First-principles data

1. α-As2Te3 (C2/m), interstitial Mg: r2SCAN+rVV10 with HSE06 band edges (remark: a further charge may be stable; a lower state may be missing; this method missed its lab check) highest stable charge 2 e